First-principles data

According to r2SCAN, La2Mg3Zn2 (space group C2/m, #12) has a Fermi-level density of states of 0.57 per eV per atom. According to r2SCAN, BaMg2Ga (space group P4/nmm, #129) has a Fermi-level density of states of 0.55 per eV per atom. According to r²SCAN+rVV10, RbMnTe2 (space group I-4m2) has a Fermi-level density of states of 0.38 per eV per atom. According to r2SCAN, SrHfNi10 (space group Pmmm, #47) has a Fermi-level density of states of 0.76 per eV per atom. According to r2SCAN, W2Mn5AlB2 (space group P4/mbm, #127) has a Fermi-level density of states of 0.53 per eV per atom. According to r²SCAN+rVV10, Fr8AmO6 (space group R-3, #148) has a Fermi-level density of states of 0.092 per eV per atom. At the r2SCAN level, LiPb2PdO6 (space group P21/c, #14) shows a Fermi-level density of states of 0.29 per eV per atom. According to r2SCAN, Pt12AgSb3 (space group P4/mmm, #123) has a Fermi-level density of states of 0.39 per eV per atom. According to r2SCAN, Y5Al2Bi (space group I4/mcm, #140) has a Fermi-level density of states of 0.72 per eV per atom. According to r2SCAN, Y3ZnN (space group Cmcm, #63) has a Fermi-level density of states of 0.45 per eV per atom. At the r2SCAN level, Pd14AgSn (space group P4/mmm, #123) shows a Fermi-level density of states of 1.24 per eV per atom. According to r2SCAN, Ni5CuSb2 (space group I4/mmm) has a Fermi-level density of states of 0.76 per eV per atom. At the r2SCAN level, NiGa4Al (space group I4/mcm, #140) shows a Fermi-level density of states of 0.17 per eV per atom. At the r2SCAN level, Co2NiGa4 (space group I4/mmm, #139) shows a Fermi-level density of states of 0.43 per eV per atom. According to r2SCAN, AuCu3-type GdSn3 has a Fermi-level density of states of 0.58 per eV per atom. At the r2SCAN level, Y6Mg5Au (space group Cmmm, #65) shows a Fermi-level density of states of 0.83 per eV per atom. At the r2SCAN level, CaY2MgO (space group P4/mmm, #123) shows a Fermi-level density of states of 0.79 per eV per atom. According to r²SCAN+rVV10, Y3In3HfTe8 (space group R-3m, #166) has a Fermi-level density of states of 0.054 per eV per atom. According to r2SCAN, Ba2Pt3RuO12 (space group R-3m, #166) has a Fermi-level density of states of 0.34 per eV per atom. According to r2SCAN, PtCuAgIn (space group F-43m, #216) has a Fermi-level density of states of 0.31 per eV per atom. According to r2SCAN, Y2Co2Si (space group C2/c, #15) has a Fermi-level density of states of 0.47 per eV per atom. At the r2SCAN level, CaMg9Ag3 (space group C2/m, #12) shows a Fermi-level density of states of 0.45 per eV per atom. At the r2SCAN level, Ba2Rh2Zn (space group Immm) shows a Fermi-level density of states of 0.37 per eV per atom. At the r2SCAN level, CrFe3 (space group Pm-3n, #223) shows a Fermi-level density of states of 0.52 per eV per atom. At the r2SCAN level, Ti2MnCoRh2Ga2 (space group P-4m2, #115) shows a Fermi-level density of states of 0.35 per eV per atom. According to r2SCAN, TiVIr2 (space group Cmcm, #63) has a Fermi-level density of states of 0.55 per eV per atom. At the r2SCAN level, ScMg5 (space group Cmmm, #65) shows a Fermi-level density of states of 0.58 per eV per atom. At the r2SCAN level, MnCoRuGa (space group F-43m, #216) shows a Fermi-level density of states of 0.43 per eV per atom. At the r2SCAN level, NpBe2Si2 (space group P4/nmm, #129) shows a Fermi-level density of states of 0.33 per eV per atom. At the r²SCAN+rVV10 level, Cs3UNp2S6 (space group C2/m, #12) shows a Fermi-level density of states of 0.13 per eV per atom. At the r2SCAN level, SrFe2In9 (space group P6/mmm) shows a Fermi-level density of states of 0.32 per eV per atom. At the r²SCAN+U level, Cu3SnO4 (space group I-42m, #121) shows a Fermi-level density of states of 0.19 per eV per atom.